* tetragonal CuAl<sub>2</sub>(110)/α-GaF<sub>3</sub>(0001) stack: r2SCAN+rVV10 (remark: this method failed a lab check: work of separation) W<sub>sep</sub> 2.21 J/m²
* P21/c Ca3WO6(010) on Pnnm OsSb2(110): r2SCAN+rVV10 with HSE06 band edges barrier height for holes going from the film to the substrate -2.71 eV, barrier height for electrons going from the substrate to the film 1.02 eV
* interface of InGaP (31.25% In) with AlGaP (50% Al), pseudomorphic on AlP(001): HSE06 + SOC barrier height for electrons going from the first layer to the second layer -0.222 eV, barrier height for holes going from the first layer to the second layer 0.402 eV, calculated energy gap of the first layer 2.031 eV, calculated energy gap of the second layer 2.211 eV
* orthorhombic Ca<sub>2</sub>SiO<sub>4</sub>(100)/cubic PbS(110) stack: r2SCAN+rVV10 W<sub>sep</sub> 0.76 J/m², shortest distance across the interface 2.35 Å, interface dipole -2.28 eV
* tetragonal ZnF<sub>2</sub>(100)/tetragonal AlInP<sub>2</sub>(112) [zincblende (110)] stack: r2SCAN+rVV10 W<sub>sep</sub> 1.39 J/m², shortest distance across the interface 1.81 Å, interface dipole -0.40 eV
* TiAl<sub>3</sub> on a GaN(000-1) substrate: r²SCAN interface energy E<sub>int</sub> -1.17 J/m²
* PtGa<sub>2</sub> on a BAs(001) substrate: r²SCAN interface energy E<sub>int</sub> 0.88 J/m²
* tetragonal LaOF(100)/monoclinic LaTaO<sub>4</sub>(100) heterointerface: r2SCAN+rVV10 with HSE06 band edges barrier height for holes going from the film to the substrate 0.22 eV, barrier height for electrons going from the substrate to the film 1.61 eV
* interface of InP with HgMgS (37.5% Hg), pseudomorphic on InP(110): HSE06 + SOC (remark: this method failed a lab check: barrier for electrons) barrier height for electrons going from the first layer to the second layer -0.116 eV
* Re<sub>3</sub>B on a Ge(111) substrate: r2SCAN with HSE06 band edges (remark: this method failed its lab check) φ<sub>Bn</sub> 0.49 eV, φ<sub>Bp</sub> 0.16 eV
* crystalline Ni<sub>3</sub>Ta on top of amorphous Al<sub>2</sub>O<sub>3</sub>, with 7 O/nm² at the interface: r²SCAN (remark: a learned potential made the glass) work function Φ of the detached electrode 5.140 eV, work of separation with slabs frozen at the interface geometry 2.822 J/m²
* C-type Gd<sub>2</sub>O<sub>3</sub>(110) covered by cubic ScPt<sub>3</sub>(110): r2SCAN+rVV10 with HSE06 band edges (remark: this method failed a lab check: a barrier's change between two metals on one substrate; 4f levels left out) φ<sub>Bn</sub> 1.51 eV, φ<sub>Bp</sub> 3.88 eV
* amorphous Al0.7Si0.3O1.65 on monolayer WS2: r2SCAN with hybrid band edges (remark: a learned potential made the glass; this method failed its lab check) conduction band offset (CBO, the insulator relative to the semiconductor) 1.896 eV, valence band offset (VBO, hole barrier) 3.88 eV
* interface of GaAs with Al<sub>0.8125</sub>Ga<sub>0.1875</sub>As<sub>0.625</sub>P<sub>0.375</sub>, pseudomorphic on GaAs(001): HSE06 + SOC barrier height for electrons going from the first layer to the second layer 0.016 eV, barrier height for holes going from the first layer to the second layer 0.601 eV, calculated energy gap of the first layer 1.304 eV, calculated energy gap of the second layer 1.922 eV
* Sb_Ge or Sb_Si at the Si<sub>0.5</sub>Ge<sub>0.5</sub>/Si(110) interface, incorporated dose: 1.19x10^14 at/cm2: r²SCAN (remark: the alloy is an ordered stand-in) relative energy E<sub>rel</sub> on an interior Si lattice site (main interface site taken as zero) -0.02 eV, energy on the substitutional site in the fifth atomic layer of Si relative to the main interface site -0.01 eV, energy at the substitutional site in the third Si atomic layer relative to the main interface site 0.00 eV, substitutional impurity energy in the second atomic plane of silicon, referenced to the principal interface site 0.01 eV, energy difference ΔE for Si-site substitution in the first Si atomic layer, measured from the main interface site 0.02 eV, energy difference ΔE for Ge-site substitution in the first Si<sub>0.5</sub>Ge<sub>0.5</sub> atomic layer, measured from the main interface site 0.00 eV
* amorphous Mg2Ta2O7 on GaN: r²SCAN (remark: a learned potential made the glass) ρ (insulator) 5.993 g/cc, optical dielectric constant of the insulator 3.487